DFT results

Formula  System  Functional  Remark  Result
CNH adsorbed on Si-terminated MnP-type RhSi(011) (axes b < a < c)  -  rev-vdW-DF2  -  q_Bader(ads) -0.72 e; adsorbate-induced work function change, one adsorbate per 1.58 nm² -0.21 eV; highest harmonic wavenumber of the adsorbate 3341 cm⁻¹
F-precovered Ir(111) (9.7 F per nm²) with adsorbed NH2  1.03 nm² cell  rev-vdW-DF2  -  q_Bader(ads) -0.07 e; change in surface work function after adsorption -0.48 eV; highest harmonic wavenumber of the adsorbate 3390 cm⁻¹
hexafluoroacetylacetone (enol) adsorbed on bare α-MoO3(010)  coverage 0.77 per nm², intact  r²SCAN+rVV10  -  total Bader charge summed over the adsorbate atoms, net of nuclear charge 0.00 e; ΔE_vac on adsorption -0.07 eV
O3 on amorphous Al2O3 bearing 7.2 nm⁻² F  coverage 0.90 per nm², intact  r²SCAN+rVV10  the gap nearly closes, so it's sensitive to the cell and method; one small patch, and a learned potential made the glass; the surface is metastable, as it has a lower form  total Bader charge summed over the adsorbate atoms, net of nuclear charge -0.08 e; ΔE_vac on adsorption -0.46 eV
SiClF2 adsorbed on the Si-terminated (112) surface of tetragonal WSi2  -  rev-vdW-DF2  -  q_Bader(ads) -0.29 e; adsorbate-induced work function change, one adsorbate per 1.24 nm² 0.47 eV; highest harmonic wavenumber of the adsorbate 886 cm⁻¹
SiClF2 adsorbed on Si-terminated hexagonal MoSi2(10-11)  -  rev-vdW-DF2  some starts fell apart, so it may be short-lived  q_Bader(ads) -0.39 e; adsorbate-induced work function change, one adsorbate per 1.07 nm² 0.62 eV; highest harmonic wavenumber of the adsorbate 825 cm⁻¹
Mo(111) with adsorbed CCHO  -  rev-vdW-DF2  -  q_Bader(ads) -1.66 e; adsorbate-induced work function change, one adsorbate per 1.2 nm² -0.04 eV; highest harmonic wavenumber of the adsorbate 2987 cm⁻¹
c-C(CHCH2)CHCHCHCH/Ru(10-11)  -  rev-vdW-DF2  -  q_Bader(ads) -0.66 e; adsorbate-induced work function change, one adsorbate per 0.93 nm² -1.00 eV; highest harmonic wavenumber of the adsorbate 3074 cm⁻¹
SiCl2I/δ-Ni2Si(100) (Ni-terminated, axes b < a < c)  -  rev-vdW-DF2  a bond is so stretched that an adsorbate may be little more than its pieces; some starts fell apart, so it may be short-lived  q_Bader(ads) -0.05 e; adsorbate-induced work function change, one adsorbate per 1.05 nm² 0.04 eV; highest harmonic wavenumber of the adsorbate 542 cm⁻¹
BF3 adsorbed on bare TiN(111), ending in Ti  coverage 1.08 per nm², intact  r²SCAN+rVV10  the slab's magnetism is unchecked; the slab's magnetism is probably much exaggerated  total Bader charge summed over the adsorbate atoms, net of nuclear charge -1.25 e; Φ(with adsorbate) − Φ(without adsorbate) -0.03 eV; absolute Hirshfeld spin moment of the adsorbate 0.19 Bohr magnetons
SiC on Si-terminated CoSi2(111)  -  rev-vdW-DF2  -  q_Bader(ads) -1.38 e; adsorbate-induced work function change, one adsorbate per 1.12 nm² -0.19 eV; highest harmonic wavenumber of the adsorbate 854 cm⁻¹
SiMe3(NHSiMe3) adsorbed on bare Cu(111)  coverage 0.67 per nm², intact  r²SCAN+rVV10  -  total Bader charge summed over the adsorbate atoms, net of nuclear charge -0.05 e; Φ(with adsorbate) − Φ(without adsorbate) -0.39 eV
CoCp(CO)2 adsorbed on bare amorphous InGaZnO4  coverage 0.86 per nm², intact  r²SCAN+rVV10  one small patch, and a learned potential made the glass; a bond of the surface opens  total Bader charge summed over the adsorbate atoms, net of nuclear charge 0.33 e; ΔE_vac on adsorption -0.76 eV
acac adsorbed on Ni/Si-terminated NiSi(010) (axes b < a < c)  acac: acetylacetonate  rev-vdW-DF2  -  q_Bader(ads) -2.19 e; adsorbate-induced work function change, one adsorbate per 1.16 nm² -0.50 eV; highest harmonic wavenumber of the adsorbate 3033 cm⁻¹
BBB on Al-terminated Al3Ta(110)  -  rev-vdW-DF2  -  q_Bader(ads) -4.04 e; adsorbate-induced work function change, one adsorbate per 1.4 nm² 0.11 eV; highest harmonic wavenumber of the adsorbate 1000 cm⁻¹
F2 on the fluorinated β-Ga2O3(010) surface carrying 2.9 terminal and 8.7 bridging F atoms per nm²  coverage 0.73 per nm², intact  r²SCAN+rVV10  the surface is metastable, as it has a lower form; at best metastable, as a reacted form is lower in r2SCAN+rVV10  total Bader charge summed over the adsorbate atoms, net of nuclear charge -0.07 e; ΔE_vac on adsorption -0.08 eV